Simulation summary

ordered Cd0.5Hg0.5Te0.75S0.25 (space group P1), -3% uniaxial strain along [001] by mBEEF -> strain energy per atom 2.126 meV per atom, tension-positive uniaxial stress -0.749 GPa
ordered Ge0.5Si0.5O2 (space group I41md), +3% biaxial strain in the (001) plane by r2SCAN meta-GGA -> strain energy per atom 19.59 meV per atom, average in-plane stress (tensile positive) 11.22 GPa
ZrCuAl (space group Imma), -3% uniaxial strain along [010] by PET-OMAD-S (machine-learned potential) -> strain energy per atom 8.303 meV per atom, tension-positive uniaxial stress -5.605 GPa
ordered PbS0.5Te0.5 (space group R3m), -1% biaxial strain in the (0001) plane by SevenNet-l3i5 (machine-learned potential) -> strain energy per atom 1.143 meV per atom, average in-plane stress (tensile positive) -0.592 GPa
NiAs-type IrSn, -0.75% biaxial strain in the (11-20) plane by PET-OMAD-S (machine-learned potential) -> strain energy per atom 1.084 meV per atom, average in-plane stress (tensile positive) -1.301 GPa
GdY2Ag3In3 (space group Amm2), +0.5% biaxial strain in the (001) plane by PET-OMat-S (machine-learned potential) -> strain energy per atom 0.402 meV per atom, average in-plane stress (tensile positive) 0.522 GPa
Hf2TiPd4P4 (space group Pm), -1.5% uniaxial strain along [001] by r2SCAN meta-GGA -> strain energy per atom 2.552 meV per atom, tension-positive uniaxial stress -3.353 GPa
HfRuRhIn (space group P-43m), +3% biaxial strain in the (111) plane, other dimensions held by PET-OMAD-S (machine-learned potential) -> strain energy per atom 36.51 meV per atom, average in-plane stress (tensile positive) 11.16 GPa
Ga2S2Te (space group I41md), -0.5% uniaxial strain along [100] by SevenNet-l3i5 (machine-learned potential) -> strain energy per atom 0.087 meV per atom, tension-positive uniaxial stress -0.204 GPa
Hf3Nb3Pt2 (space group Pmm2), -4.5% uniaxial strain along [010] by PET-OMAD-S (machine-learned potential) -> strain energy per atom 29.76 meV per atom, tension-positive uniaxial stress -12.14 GPa
W2S3 (space group P21/m), +1% biaxial strain in the (001) plane, other dimensions held by PET-OMat-S (machine-learned potential) -> strain energy per atom 2.570 meV per atom, average in-plane stress (tensile positive) 2.425 GPa
Ag3InP2O8 (space group C2/m), -1.5% biaxial strain in the (001) plane by GGA-PBEsol -> strain energy per atom 1.845 meV per atom, average in-plane stress (tensile positive) -1.470 GPa
V8Ta (space group I4/mmm), +1.5% biaxial strain in the (001) plane, other dimensions held by r2SCAN meta-GGA (remark: doubtful) -> strain energy per atom 7.723 meV per atom
SrCuMnGe2 (space group I-4m2), +3% uniaxial strain along [001] by MACE-MPA-0 (machine-learned potential) -> strain energy per atom 3.083 meV per atom, tension-positive uniaxial stress 1.631 GPa
CePt4In (space group F-43m), +2% biaxial strain in the (001) plane, other dimensions held by GGA-PBEsol -> strain energy per atom 17.34 meV per atom, average in-plane stress (tensile positive) 7.230 GPa
Ga2Al6N6AsP (space group Cm), +3% uniaxial strain along [100] by r2SCAN meta-GGA -> strain energy per atom 9.628 meV per atom, tension-positive uniaxial stress 8.092 GPa